Calculated properties

[PBEsol] lanthanum nickel phosphide LaNiP (space group P6₃/mmc, hexagonal), after r2SCAN structural relaxation: average carrier speed at the Fermi level = 2.93 ×10⁵ m/s
[HSE06] Y-Pd-Ga compound YPdGa₂ (space group Cmcm, orthorhombic), r2SCAN-relaxed structure, a < c < b: average carrier speed at the Fermi level = 7.23 ×10⁵ m/s
[r2SCAN] PbTaSe2 (space group P-6m2), r2SCAN structure (remark: the lattice has imaginary phonons at 295 K in one or more functionals): average carrier speed at the Fermi level = 7.72 ×10⁵ m/s
[r2SCAN] SrHgPb (space group P63mc), r2SCAN structure: average carrier speed at the Fermi level = 5.87 ×10⁵ m/s